formula & symmetry & system & method & minimum optical phonon frequency ω$_{min}$ at the Γ point (imaginary modes negative) [cm-1] \\
\hline
Ti$_{4}$ZnInO$_{2}$ & P-6m2 & ε$_{biax}$ = +2.4% in the (10-10) plane & r²SCAN & 65.66 \\
Zn$_{4}$PbGeO$_{8}$ & F-43m & - & PET-MAD-S 1.6 (machine-learned potential) & 88.10 \\
BaZnGe & P6$_{3}$/mmc & - & LDA & 68.20 \\
Sr4IrAu & P4/mmm & - & PET-OMat-S (machine-learned potential) & 24.08 \\
HfNbTi$_{2}$N$_{4}$ & Cmmm & - & GGA-PBEsol & 103.2 \\
CdHg3STe3 & Amm2 & +1.6% biaxial strain in the (001) plane & AM05 & 11.07 \\
ZrSn$_{2}$O$_{6}$ & P-31m & - & HSE06 & 108.5 \\
ZnSb$_{2}$Te & R3m & - & r2SCAN+D3(BJ) & 36.21 \\